According to ωB97M-V//r2SCAN+rVV10, the reaction ZrCl* + 3 F* → Zr vacancy + ZrF3Cl(g) at a top Zr atom (originally bonded to 6 F; already out on the surface, 6.4 Å from its lattice site) on fluorinated m-ZrO$_{2}$($\bar{1}$11), F areal density 18.0 × 10¹⁴ cm⁻² (reconstructed surface, 1.33 nm² cell) (remark: not checked against measurements; the surface has many rebuilt forms, and lower ones may exist; the surface is metastable, as it has a lower form) has an etch product desorption energy of 2.52 eV.
At the r2SCAN+rVV10 level, the reaction Al(DME)* + 3 F* → Al vacancy + AlF3(DME)(g) (DME = 1,2-dimethoxyethane) at a top Al atom (originally bonded to 6 F) on 6-fold site of α-AlF$_{3}$(01$\bar{1}$2) (surface area of 1.92 nm² per cell) (remark: not checked against measurements) shows an etch product desorption energy of 6.75 eV.